First-principles data

Ge substituted at the Ti position in non-crystalline Ti38B25N37, mean over sites; RPBE on r2SCAN geometries (remark: not checked against measurements; a learned potential made the glass; other atoms move most in some hops; some hops don't start from their lowest state; sites were chosen for an easy hop of the host's atom); energy barrier for hopping into an adjacent Ti vacancy: 0.44 eV; vacancy-assisted diffusion activation energy measured from the Ti self-diffusion value (difference of migration barriers, less the binding to the vacancy): -0.84 eV